| Crystal | Symmetry | System | Theory | Remark | Result |
|---|---|---|---|---|---|
| a-Al2O3 functionalized with OH at 7.2 groups/nm² | - | intact adsorbed NMe3, at a coverage of 0.90/nm² | r2SCAN on r2SCAN+rVV10 geometries | one small patch, and a learned potential made the glass; the surface is metastable, as it has a lower form | change in the vacuum energy level from the adsorbate-free to the adsorbate-covered surface -0.55 eV |
| Mg3Ir | P63/mmc, hexagonal | cell and coordinates from the r²SCAN meta-GGA | HSE06 + Boltzmann transport with a constant relaxation time | the same calculation in r2SCAN missed its lab check on Hall coefficients for a constant mean free path | ordinary RH at 295 K (H ∥ a, low-field limit, negative if electron-like) 1.82 ×10⁻¹⁰ m³/C; ordinary weak-field Hall coefficient at 295 K with the field along the c axis (negative for electron-like carriers) 3.55 ×10⁻¹⁰ m³/C; 295 K ordinary Hall coeff. (low field, avg. over directions, − for electrons, + for holes) 2.40 ×10⁻¹⁰ m³/C |
| InGaZnO4 | P2/m | F on O's site next to interstitial F, Ga and Zn ordered in rows, charge +1, spin 1/2, on the O site with 2 Ga and 2 Zn at a mean 1.99 Å, about C1 symmetry, nucleus: Ga with 4 O at 1.81 to 1.86 Å, 1.81 Å from the atom with the most spin | DD-PBE0 on HSE06 geometries | - | ⁶⁹Ga quadrupole coupling constant 8.67 MHz; ∫(ρ↑ − ρ↓) dV over the atom's Voronoi cell -0.009 electrons |
| gas-phase reaction GaMe2(CF3) → GaMe(CF3) + Me | - | - | a collision-limit estimate on ωB97M(2)//PBE0-D3(BJ) | not checked against measurements | log10 of an upper bound on the high-pressure rate constant in s⁻¹ at 200 °C -18.6; log10 of an upper bound on the high-pressure rate constant in s⁻¹ at 300 °C -12.3; log10 of an upper bound on the high-pressure rate constant in s⁻¹ at 400 °C -7.8 |
| Ir(cyclo[CCHCHCHCH])(CO)2 adsorbed on Si-terminated IrSi(011) (axes b < a < c) | - | - | r2SCAN+rVV10//rev-vdW-DF2 | the same calculation in rev-vdW-DF2 missed its lab check | formation energy relative to Ir(s), CH4(g), H2O(g) and H2(g) 8.82 eV |
| amorphous SiO2 with 4.1 OH per nm² | - | C atom (in a molecule with no bond to the surface; bonded to H, O and 2 C) of intact adsorbed iPrOH, coverage 0.69 per nm² | HSE06 ΔSCF on r2SCAN+rVV10 geometries | not checked against measurements; one small patch, and a learned potential made the glass; the surface is metastable, as it has a lower form | core-level C 1s binding-energy shift (relative to C bonded to H, O and 2 C in gaseous iPrOH) -0.19 eV |
| η2-CuAl | - | crystal structure from r²SCAN, cell edges b, c, a in order of increasing length | PBEsol + Boltzmann transport with a constant relaxation time | the same calculation in r2SCAN missed its lab check on Hall coefficients for a constant mean free path | 295 K ordinary Hall coeff. (low field, avg. over directions, − for electrons, + for holes) 0.715 ×10⁻¹⁰ m³/C |
| PF2(a) → PF(a) + F(a) on the Si-terminated (111) face of NiSi2 | - | - | rev-vdW-DF2 | - | fluorine-phosphorus distance in the activated complex (bond being broken) 1.89 Å; absolute value of the transition-state imaginary frequency, frozen slab 225 cm^-1; q_ads(TS), net Bader charge -0.69 e; ZPE correction to Ea,fwd -0.03 eV |
| amorphous indium gallium zinc oxide with an atomic ratio of In:Ga:Zn = 1:3:6 | - | O atom (bonded to 1 In and 2 Zn; 3.30 Å from the defect) at an O vacancy (charge 0; the missing O was bonded to 1 In, 2 Ga and 1 Zn; nearest metals Ga at 1.6 Å, Ga at 1.7 Å, Zn at 1.8 Å, In at 2.8 Å and Ga at 3.2 Å) | HSE06 on r2SCAN geometries | such values missed their lab check; a learned potential made the glass; the sign means little, as η is near 1 | nuclear quadrupole coupling constant C_Q of ¹⁷O -4.05 MHz |
| C-substituted Pca2₁ HfO2, 6.25% of cation sites | - | stress-free, Hf30C2O64 SQS supercell, one configuration | r2SCAN | not checked against measurements | K_VRH 202 GPa; G_VRH 101 GPa |
| isolated slab with 5 metal-atom layers built from bulk ferroelectric Pca21 HfO2 in the (111) orientation | - | uncapped clean surfaces, c-axis polar | LDA on r2SCAN+rVV10 geometries | not checked against measurements | bulk energy difference ΔE, parent phase minus monoclinic (P21/c) phase 48.6 meV per cation; vacuum level of the positively polarized surface relative to the negatively polarized surface -2.02 eV |
| hydroxylated monoclinic ZrO2(-111), with 4.5 bridging OH per nm² | - | reaction O-H* + Ru(tmm)(CO)3 → O-Ru(CO)3(tmm·H)* (Ru(tmm)(CO)3 = tricarbonyl(trimethylenemethane)ruthenium) at a full inhibitor layer of butanethiol (bound by BuSH + OH* → C4H9S* + H2O; 3.0 per nm²), less one molecule per cell,, 1.33 nm² cell | optB88-vdW//r2SCAN+rVV10 | not checked against measurements; an unconfirmed saddle | ETS relative to the separated reactants 0.39 eV; energy barrier with respect to the adsorbed state 1.53 eV; transition-state energy difference between the inhibited and uninhibited surfaces (inhibited − uninhibited, each at its best site) 0.27 eV |
| 3C-SiC | - | titanium in an interstitial position, N_defect = 1e20 cm^-3, charge state +4, free-carrier scattering omitted | r2SCAN + T-matrix and Boltzmann transport | this method missed its lab check on dopants that give free carriers; the defect's scattering is probably a little low | average phonon-defect scattering rate at 2 THz due to force-constant changes only 0.14 ns⁻¹; average phonon-defect scattering rate at 3 THz due to force-constant changes only 0.82 ns⁻¹; average phonon-defect scattering rate at 4 THz due to force-constant changes only 3.1 ns⁻¹; average phonon-defect scattering rate at 6 THz due to force-constant changes only 23 ns⁻¹; average phonon-defect scattering rate at 8 THz due to force-constant changes only 180 ns⁻¹; average phonon-defect scattering rate at 12 THz due to force-constant changes only 220 ns⁻¹ |
| SiH4 on Si(111) terminated by one H atom per surface Si atom | - | adsorbed without dissociation, 0.87/nm² | RPA@PBEsol//r2SCAN+rVV10 | not checked against measurements | ΔE_ads (negative means binding) -0.10 eV |
| dissociation of adsorbed CH2C(O)NC into adsorbed CHC(O)NC and H on Ru(10-15) | - | - | harmonic transition-state theory on r2SCAN+rVV10//rev-vdW-DF2 | the same calculation in rev-vdW-DF2 missed its lab check on barriers | log10 of the rate constant of the forward reaction in s⁻¹ at 200 °C 6.5; log10 of the rate constant of the forward reaction in s⁻¹ at 300 °C 7.6; log10 of the rate constant of the forward reaction in s⁻¹ at 400 °C 8.4; 300 °C reverse rate constant per site at unit coverages, log10(k/s⁻¹) 7.6 |
| amorphous TiO2 with 4.1 OH per 100 Å² of surface | - | reaction O-H* + Hf(OtBu)4 → O-Hf(OtBu)3* + tBuOH (Hf(OtBu)4 = tetrakis(tert-butoxo)hafnium), 1.46 nm² surface unit cell | rev-vdW-DF2//r2SCAN+rVV10 | not checked against measurements; one patch of a glass that a learned potential made; the path is probably at a poor site | ΔEr for forming the adsorbed products from the non-interacting reactants -1.69 eV; reaction energy from the separated reactants to the separated products -0.96 eV; net reaction energy with reactants and products at infinite separation and the surface annealed -1.06 eV; by-product desorption energy 0.73 eV |